DFT results

rev-vdW-DF2//r2SCAN+rVV10 gives the reaction C5H9O2* + H2O → tBuCOOH + OH* at a full inhibitor layer of pivalic acid (bound by tBuCOOH + OH* → C5H9O2* + H2O; 3.3 per nm²) on a-HfO<sub>2</sub> (6.7 OH/nm²) (1.19 nm² surface unit cell) (remark: r2SCAN+rVV10 missed its lab check on layers' densities and losses; one patch of a glass that a learned potential made) a reaction energy before product desorption, relative to the separated reactants of -0.11 eV, an overall energy change of reaction from isolated reactants to isolated products of 0.77 eV and a byproduct desorption energy, E<sub>des</sub> of 0.87 eV.